{"compound": "rhombohedral BiNa₆P", "space_group": "R3̄m, No. 166", "system": "+3.6% (0001) biaxial strain", "method": "SevenNet-0 (machine-learned potential)", "energy relative to the unstrained structure [meV per atom]": 9.283, "mean biaxial stress (tension positive) [GPa]": 1.538}